Simulation summary

WC gives zinc-blende SiGe (F-43m) an energy per atom referenced to the R-3m structure of 3.29 meV atom⁻¹.
WC gives O2-lithium cobalt oxide (P63mc, no. 186) (remark: doubtful: it includes the strain energy of another functional's geometry) an energy per atom referenced to the R-3m structure of 18.45 meV atom⁻¹.
r²SCAN predicts that GaS (F-43m) (remark: doubtful: it includes the strain energy of another functional's geometry) has an energy per atom referenced to the R-3m structure of 557.9 meV atom⁻¹.
SevenNet-0 (machine-learned potential) predicts that ordered Hf0.5Zr0.5O2 (I41/a, no. 88) has an energy per atom referenced to the R-3m structure of -26.03 meV atom⁻¹.
MACE-MPA-0 (machine-learned potential) predicts that HfSnO4 (Cmmm, no. 65) has an energy per atom referenced to the R-3m structure of -134.0 meV atom⁻¹.
revPBE gives In (indium) (Im-3m, no. 229) (remark: doubtful: it includes the strain energy of another functional's geometry) an energy per atom referenced to the R-3m structure of -2.53 meV atom⁻¹.
PET-OMAD-S (machine-learned potential) predicts that PtTe (Fm-3m) (remark: doubtful: it includes the strain energy of another functional's geometry) has an energy per atom referenced to the R-3m structure of 174.0 meV atom⁻¹.
r2SCAN+rVV10 predicts that 1T-ferrous chloride (initial structure: 1T (octahedral)) (remark: doubtful: it includes the strain energy of another functional's geometry) has an energy per atom referenced to the R-3m structure of -0.08 meV atom⁻¹.
LDA+U gives MnCl2 (manganese(II) chloride) (P-3m1, no. 164) (remark: not the ground state; doubtful: it includes the strain energy of another functional's geometry) an energy per atom referenced to the R-3m structure of 0.01 meV atom⁻¹.
MEAM (force field) predicts that CoNi3 (P63/mmc, no. 194) has an energy per atom referenced to the R-3m structure of 16.77 meV atom⁻¹.
PET-OMAD-S+D3(BJ) (machine-learned potential) gives CdCl2 (cadmium chloride) (P-3m1, no. 164) an energy per atom referenced to the R-3m structure of -0.25 meV atom⁻¹.
WC gives GaP (P-6m2) (remark: doubtful: it includes the strain energy of another functional's geometry) an energy per atom referenced to the R-3m structure of 359.5 meV atom⁻¹.
rev-vdW-DF2 gives cubic diamond (carbon) an energy per atom referenced to the R-3m structure of 40.82 meV atom⁻¹.
r²SCAN gives MgS2 (P63/mmc, no. 194) an energy per atom referenced to the R-3m structure of 2.79 meV atom⁻¹.
SevenNet-l3i5 (machine-learned potential) gives SiSn (P63mc) an energy per atom referenced to the R-3m structure of 5.66 meV atom⁻¹.
DFT-LDA gives HfSnS4 (I41/a) (remark: doubtful: it includes the strain energy of another functional's geometry) an energy per atom referenced to the R-3m structure of -191.2 meV atom⁻¹.
EAM (force field) predicts that AuAg (R-3m) (started as CuPt type) has an energy per atom referenced to the R-3m structure of 2.88 meV atom⁻¹.
GGA-PBEsol gives ordered PbS0.5Se0.5 (Pmm2, no. 25) an energy per atom referenced to the R-3m structure of 12.78 meV atom⁻¹ and a harmonic mean of the directional hole effective masses of 0.121 mₑ.
DFT-LDA predicts that Sb (antimony) (R-3m, no. 166) (remark: doubtful: it includes the strain energy of another functional's geometry) has an energy per atom referenced to the R-3m structure of -8.94 meV atom⁻¹.
GGA-PBEsol gives ordered CdSe0.5Te0.5 (P3m1, no. 156) an energy per atom referenced to the R-3m structure of -100.8 meV atom⁻¹.
DFT-LDA gives AlB2-type calcium disilicide (remark: doubtful: it includes the strain energy of another functional's geometry) an energy per atom referenced to the R-3m structure of 53.86 meV atom⁻¹.
TPSS predicts that 6H-germanium carbide (P63mc, no. 186) (initialized in form 2 of P63mc) (remark: doubtful: it includes the strain energy of another functional's geometry) has an energy per atom referenced to the R-3m structure of -110.1 meV atom⁻¹.
r²SCAN predicts that MgO (magnesium oxide) (F-43m, no. 216) (remark: doubtful: it includes the strain energy of another functional's geometry) has an energy per atom referenced to the R-3m structure of 86.26 meV atom⁻¹.
r²SCAN gives Mg3ZnO4 (P4/mmm) (remark: doubtful: it includes the strain energy of another functional's geometry) an energy per atom referenced to the R-3m structure of -0.82 meV atom⁻¹.
DFT-LDA gives norsethite BaMgC2O6 (R-3m, no. 166) (geometry optimized from trigonal R32) an energy per atom referenced to the R-3m structure of 0.00 meV atom⁻¹.